Simulation summary

AlRh2B2 (space group I4/mmm) | LDA | energy of formation -0.47 eV/atom
ZnInMg2Sr (space group I4mm) | SCAN | energy of formation -0.32 eV/atom